Simulation summary

Compound	Space group	Case	Theory	Remark	Result
TiFeIrZn	F-43m	spins up-up-down-down	PBEsol	-	average nearest-neighbor distance 2.569 Å
rhombohedral B₇P₃As₂Sb₂	R3m	-	HSE06	doubtful: it includes the strain energy of another functional's geometry	heat of formation 0.0 eV/atom
tetragonal Cd₅HfSc₄	P4/mmm	-	PBEsol	-	calculated energy band gap 0.0 eV
CdMoF6	R-3	+1.6% biaxial strain in the (0001) plane	PET-OMat-S (machine-learned potential)	doubtful: it relaxed to a cell whose proportions differ from the given one's by over 8%	mean atomic volume 17 Å³/atom
hexagonal PdNiPt₈La₂	P6/mmm	under biaxial strain of +2% in the (101̄0) plane, other dimensions fixed	PET-OMAD-S (machine-learned potential)	-	total energy per atom referenced to zero strain 16.70 meV/atom; average in-plane stress (tensile positive) 7.106 GPa
Pb3Y2MoO9	P-3m1	-	evGW0@r2SCAN	-	calculated direct band gap 3.178 eV
In4Ga2Se5S	P3m1	-	GLLB-SC	-	calculated energy band gap 1.3 eV
IrPTe	P21/c	-	revTPSS	-	calculated energy band gap 0.7 eV
monoclinic SnAgFrCl₂F₄	C2	(001) plane strained biaxially by +1.6%	HSE06	-	distance from chlorine to the furthest atom in its first coordination sphere 2.647 Å
tetragonal Ni₂KTe₂	I4/mmm	-	vdW-DF3-opt1	-	mean atomic volume 23 Å³/atom
orthorhombic ordered In₀.₅Al₀.₅P₀.₅Sb₀.₅	Pmc2₁	-	r2SCANh	-	calculated direct band gap 1.267 eV
CsIBr	Cm	-	r²SCAN	-	mean atomic volume 53 Å³/atom
Ba4IrS6	R-3c	-	HSEsol	-	calculated energy band gap 0.0 eV
Y3Co7Ni2	R-3m	-	rev-vdW-DF2	-	DOS within ~0.4 eV of EF 1.270 states/eV per atom; spin polarization around the Fermi energy -43.47 %; largest on-site spin moment 1.109 Bohr magnetons
tetragonal PdPtRhW	P4mm	-	LDA	doubtful: it includes the strain energy of another functional's geometry	heat of formation -0.2 eV/atom
TiNbPd4	C2/m	on the lattice of TiVPd4	PBEsol	-	average nearest-neighbor distance 2.692 Å; ⟨d⟩ from the Nb site to its 12 NNs 2.721 Å
kagome FeGe	-	-	RPA@PBEsol	doubtful: it includes the strain energy of another functional's geometry	heat of formation -0.1 eV/atom
monoclinic ZnN₆	C2	under biaxial strain of -3% in the (001) plane, other dimensions fixed	HSE06	-	calculated direct band gap 4.994 eV; mh* (harmonic average over directions) 1.604 m0; total energy per atom referenced to zero strain 5.385 meV/atom; average in-plane stress (tensile positive) -1.731 GPa
trigonal MoVS₃Se	P3m1	-	TM	-	calculated energy band gap 0.0 eV
cubic AlRuCrHf	F4̄3m	(111) plane strained biaxially by +1.6%	rSCAN	-	calculated energy band gap 0.0 eV
In3AlN3Sb	P3m1	-	r2SCAN+rVV10	-	a 3.332 Å; c-axis length 14.97 Å; density 6.175 g/cm³; average nearest-neighbor distance 2.141 Å
monoclinic ordered Sc₀.₅Al₀.₅N	C2/m	-	r²SCAN	-	⟨d⟩ from the Sc site to its 6 NNs 2.192 Å
monoclinic ZrAl₂BaO₆	P2₁/c	external pressure of 5 GPa	r²SCAN	-	distance from zirconium to the furthest atom in its first coordination sphere 2.265 Å; volume change -3.599 %
tetragonal CuCo₇N₂	P4/mmm	-	SevenNet-l3i5 (machine-learned potential)	-	heat of formation 0.0 eV/atom